Calculated properties

The reaction SH* → S* + H* (decomposition of an adsorbed fragment; the group's H moves to a surface Si atom that is two bonds from its site, and its S atom bonds to a surface Si atom that is two bonds from its site) at the two atoms of one dimer (Si-SH and Si-H) on clean Si(001)-(2×1) apart from the reaction site (2.36 nm² cell) was studied in rev-vdW-DF2//r²SCAN+rVV10 (remark: r2SCAN+rVV10 missed its lab check on barriers; a spin crossing wasn't calculated; its electronic state is in doubt), where its reverse barrier equals 0.80 eV.